α-cristobalite SiO2(101) with 4.9 Q³ silanols/nm², C atom (in a molecule with no bond to the surface; bonded to 3 H and O) of intact adsorbed MeOH, coverage 0.61 per nm² / r2SCAN ΔSCF on r2SCAN+rVV10 geometries (remark: not checked against measurements) / C 1s ΔBE vs. C bonded to 3 H and O in MeOH gas 0.20 eV / initial-state part of the C 1s shift (relative to C bonded to 3 H and O in gaseous MeOH) 0.97 eV / final-state (screening) part of the C 1s shift (relative to C bonded to 3 H and O in gaseous MeOH) -0.77 eV
hydrogen-passivated Si(110) surface with one H per outermost Si atom, C atom (in C5H9O2; bonded to 2 C and O) of reacted acetylacetone (enol) (turned into C5H9O2 (with H from the slab, on Si)), coverage 0.80 per nm² / PBEsol ΔSCF on r2SCAN+rVV10 geometries (remark: not checked against measurements; other products may be lower) / C 1s BE relative to C coordinated to O and 2 C in acetylacetone vapor (1.31, 1.38 and 1.49 Å from the adjacent heavy atoms) -1.88 eV
hydroxylated bixbyite In2O3(111), with 3.4 bridging OH per nm², C atom (in C9H24HfN3; bonded to 3 H and N; C-N 1.45 Å) of the adsorbed product of the step O-H* + Hf(NEtMe)4 → O-Hf(NEtMe)3* + HNEtMe, coverage 0.56 per nm² / PBEsol ΔSCF on r2SCAN+rVV10 geometries (remark: not checked against measurements; the product may have lower forms) / C 1s core-level shift relative to C bonded to 3 H and one N in gas-phase Hf(NEtMe)4 -1.10 eV
Ir(111), with a quarter layer of O in fcc hollows (2×2), C atom (in C10H28N5Ta; bonded to N, and to 3 Ir of the surface) of reacted Ta(NMe2)5 (split into C10H28N5Ta (on Ir and O) and 2 × H (on Ir)), coverage 0.98 per nm² / r2SCAN ΔSCF on r2SCAN+rVV10 geometries (remark: not checked against measurements; other products may be lower) / C 1s core-level shift with respect to C bound to 3 H and N in gaseous PDMAT after adding the adsorbate-free surface's work function -0.23 eV / initial-state part of the C 1s shift (relative to C bonded to 3 H and N in gaseous Ta(NMe2)5, after adding the adsorbate-free surface's work function) 3.55 eV / final-state (screening) part of the C 1s shift (relative to C bonded to 3 H and N in gaseous Ta(NMe2)5, after adding the adsorbate-free surface's work function) -3.78 eV